Simulation summary

r²SCAN+rVV10 run on ZrCuLiS3 (space group Cm) finished: net magnetic moment = 0.00 μB/atom